When MgHgS₂ (space group P3m1) is calculated with PBEsol (remark: without LO-TO splitting), the highest Γ-point phonon frequency is 351 cm-1. When CaPdAs (space group P-6m2) is calculated with r2SCAN, the calculated E_gap is 0.00 eV. We ran r2SCAN on Ti₃Ir₂CuGa₂Al (space group Amm2) (remark: doubtful) and found that its e-ph coupling constant is 0.255 and its mean free path of electrons at 300 K is 6.872 nm. When SrTlClBr2 (space group P21/m) is calculated with vdW-DF3-opt1, the volume is 33.1 Å^3/atom. When chalcopyrite copper indium diselenide (space group I4̄2d) (+2.4% equibiaxial strain in (110), other strain components zero) is calculated with PBEsol, the lowest zone-centre optic mode frequency (negative when imaginary) is 60.85 cm-1. When NbWAl (space group I4mm) is calculated with AM05, the average DOS within approximately ±0.2 eV of the Fermi level is 0.504 states/eV per atom and the average electron speed at the Fermi level is 3.890 10⁵ m/s. When Mg₆RhIn₂ (space group P6̄2m) is calculated with MACE-MPA-0 (machine-learned potential), the VRH shear modulus G is 20.72 GPa, the E_Hill is 53.64 GPa, the elastic constant C11 is 84.74 GPa, the elastic constant C12 is 32.91 GPa, the elastic constant C13 is 28.13 GPa and the elastic constant C33 is 54.11 GPa. When Ca₃GeS₄ (space group Pmm2) is calculated with mBJ, the conduction-band effective mass is 0.53 m_e. When Ti₂PtPdGa₂ (space group P6̄m2) (at 8 gigapascals) is calculated with HSE06, the calculated E_gap is 0.00 eV. We ran HSE06+BSE on K₃RbF₄ (space group Cmmm) and found that its binding energy of the first direct exciton is 1.593 eV, its photon energy of the first optically allowed exciton resonance is 6.401 eV and its 589 nm refractive index with excitonic contributions included is 1.488. When BaZnSbH (space group P3m1) is calculated with HSE06, the calculated E_gap is 1.67 eV. When Mg₂STe (space group I4̄2d) is calculated with r2SCAN, the static dielectric constant κ is 7.1. We ran PBEsol on Na₂LiAgAu₂C₆ (space group C2) (remark: doubtful) and found that its conduction-band effective mass is 0.33 m_e. We ran HSE06 on CaGa₂P₂O₇ (space group R32) and found that its calculated direct band gap is 5.099 eV. When L12 Fe₃Pt ((111) in-plane biaxial strain of -3%) is calculated with MACE-MPA-0 (machine-learned potential), the lowest zone-centre optic mode frequency (negative when imaginary) is 137.0 cm-1. When SrAg₂SiS₄ (space group I222) is calculated with r2SCAN (remark: without LO-TO splitting), the highest Γ-point phonon frequency is 512 cm-1. We ran PET-OMAD-S (machine-learned potential) on HfSb2 (space group P4/nmm) (remark: without LO-TO splitting) and found that its highest Γ-point phonon frequency is 204 cm-1. We ran r2SCAN on ScAg2Ga (space group P4/mmm) (on the lattice of ScPd2Ga) and found that its average DOS within approximately ±0.2 eV of the Fermi level is 0.370 states/eV per atom, its average electron speed at the Fermi level is 6.118 10⁵ m/s, its free-carrier plasma energy averaged over all directions is 5.449 eV, its basal-plane Drude plasma energy ħω_p is 5.959 eV, its ħω_p,c is 4.248 eV and its (ρλ)_avg over directions is 12.35 10⁻¹⁶ Ω m². When Hf₁₀PbSi (space group C2/m) is calculated with PBEsol, the average DOS within approximately ±0.4 eV of the Fermi level is 0.985 states/eV per atom, the VRH shear modulus G is 47.24 GPa, the E_Hill is 124.3 GPa, the Hill-averaged Poisson ratio is 0.316, the polycrystalline P-wave velocity is 3.612 km/s and the aggregate shear-wave velocity V_S is 1.873 km/s. We ran SevenNet-0 (machine-learned potential) on CaZrN₂ (space group R3̄m) (at 8 gigapascals) and found that its lowest zone-centre optic mode frequency (negative when imaginary) is 139.3 cm-1. When MgCdZn2S4 (space group Amm2) is calculated with r2SCAN, the volume is 21.7 Å^3/atom. When MoWO₄ (space group P4/mmm) is calculated with PBEsol+SOC (remark: doubtful: a missing or small moment may come from starting with too little spin, or none), the largest local spin magnetic moment μ_spin is 0.021 Bohr magnetons. When Ba₂PbF₆ (space group Immm) (+1.6% equibiaxial strain in (010), other strain components zero) is calculated with PBEsol, the lowest zone-centre optic mode frequency (negative when imaginary) is -30.70 cm-1. When Mg₃Hg₂Te₅ (space group R3m) is calculated with PBEsol, the ΔE_f is -0.55 eV/atom.